compound & symmetry & method & mean atomic volume [Å³/atom] \\
\hline
GeSe2 & I-42d, no. 122 & DFT (r2SCAN) & 28.2 \\
zeta-Ta4C3 & - & DFT (r2SCAN) & 12.3 \\